compound	symmetry	case	functional	remark	result
TiNi2Al3	P4/mmm, #123	-	HSE06	-	N(E) within ~0.4 eV of EF 0.378 states/eV per atom
Cr3Au5	Cmmm, #65	-	HSE06	not the ground state	N(E) within ~0.4 eV of EF 0.282 states/eV per atom; spin polarization around the Fermi energy 6.04 %; highest spin moment of any atom 4.170 μ_B
Ir2Cu3Al5	C2/m, #12	Ag_Cu center (10-fold site), 1 in 12	HSE06	-	N(E) within ~0.4 eV of EF 0.275 states/eV per atom
Mg6AuBi2	P-62m, #189	V_Mg[0] center (10-fold site), 27-atom cell	r2SCAN+SOC	-	N(E) within ~0.4 eV of EF 0.323 states/eV per atom